DFT results

According to hybrid DFT (HSE06), the point defect $\mathrm{Rh_{Mg}}$ in rock-salt MgO (charge 0, spin 1/2, about D4h symmetry, nucleus: Mg with 6 O at 2.09 to 2.13 Å, 2.98 Å from the atom with the most spin, mean of 8 alike) has a C$_Q$(²⁵Mg) of 1.82 MHz, a nuclear quadrupole coupling asymmetry η of 0.02 and a spin density integrated over the atom's Voronoi cell of -0.002 electrons.